Computed values

- WSi2 (I4/mmm), interstitial F, most stable site, F next to 1 Si and 1 W: r²SCAN net Bader charge of fluorine -0.97 e, F Bader volume 8.2 Å3
- ditungsten carbide (P-31m), fluorine trapped by the tungsten vacancy, fluorine with 3 W and 1 C in its coordination shell: r²SCAN net Bader charge of fluorine -0.76 e, F Bader volume 9.4 Å3
- clean (001) face of HfO2 in the monoclinic phase, F atom (bonded to S; one of 5 alike) of intact adsorbed SF6, at a coverage of 0.95/nm²: r2SCAN on r2SCAN+rVV10 geometries (remark: the surface is metastable, as it has a lower form) Bader charge on F in the ground state -0.66 e, peak-to-peak variation of the initial-state fluorine 1s shift among like atoms 0.16 eV
- GaN(10-10), with one F on each top Ga and one H on each top N, surface F atom (bonded to Ga, and to Hf of the adsorbate; 0.2 Å above the adsorbate-free surface's top heavy atom; one of 2 alike) beside reacted Hf(NMe2)4 (turned into C8H25HfN4 (with H from the slab, on F)), at a coverage of 1.01/nm²: r2SCAN on r2SCAN+rVV10 geometries (remark: other products may be lower) Bader charge on F in the ground state -0.78 e, Bader charge of F with the core hole (hole charge included) -0.03 e, peak-to-peak variation of the initial-state fluorine 1s shift among like atoms 0.15 eV
- bare TiO2 anatase (101) surface, F atom (bonded to C; one of 5 alike) of intact adsorbed hexafluoroacetylacetone (enol), at a coverage of 0.86/nm²: r2SCAN on r2SCAN+rVV10 geometries (remark: at best metastable, as a reacted form is lower) Bader charge on F in the ground state -0.65 e, Bader charge of F with the core hole (hole charge included) 0.08 e, adsorbate's uptake of Bader electrons in response to core ionisation (overstates the charge transfer) 0.19, peak-to-peak variation of the initial-state fluorine 1s shift among like atoms 0.53 eV
- 4H-silicon carbide (P6_3mc), F-Be pair (F_C–Be_Si), 4H polytype, charge -1, on the C site with 4 Si at 1.89 Å and the Si site with 4 C at 1.89 to 1.90 Å, atom: F with 1 Si at 1.67 Å and 1 Be at 1.93 Å, part of the defect: r²SCAN ground-state Bader charge of F -0.96 e
- an extra F atom in amorphous W2C, in one cell, at the highest saddle of the easiest endless path, with nearby atoms W 2.13, W 2.18, W 2.24, C 2.26, C 2.40, W 2.48, W 2.65, W 2.72 Å away: r²SCAN (remark: a learned potential made the glass) Bader effective charge of F -0.81 e, approximate volume change per added F atom 9.0 Å3, max. host atom displacement (W moves most) 0.28 Å
- zircon (ZrSiO4), N-F pair (N_O–F_O), charge 0, atom: F with 1 Si at 1.71 Å and 2 Zr at 2.24 to 2.59 Å, part of the defect: r²SCAN ground-state Bader charge of F -0.87 e